compound & case & method & remark & upper temperature limit of the ALD window (scanned from 50 to 400 °C) [°C] \\
\hline
thermal ALD of Ru on Ru(0001) using RuOF$_4$ and H$_2$ & doses: 10 Pa for 2 s then 100 Pa for 10 s, with 5 s purges & a mean-field microkinetic model on r²SCAN+rVV10//rev-vdW-DF2 (worse than guessing on published processes) & this model missed its lab check; the window has gaps & 400 \\
thermal ALD of Rh on Rh(111) from Rh(acac)(CO)2, then N2H4 & doses: 10 Pa for 2 s then 100 Pa for 10 s, with 5 s purges, acac: acetylacetonate & a mean-field microkinetic model on rev-vdW-DF2 (worse than guessing on published processes) & this model missed its lab check; the model has no sink for the precursor's carbon, so any that stays limits growth; no sign that the precursor is stable; rests on which adsorbates are assumed to crowd each other; the precursor may go on decomposing, so the real window may end far lower; the film may be impure & 275 \\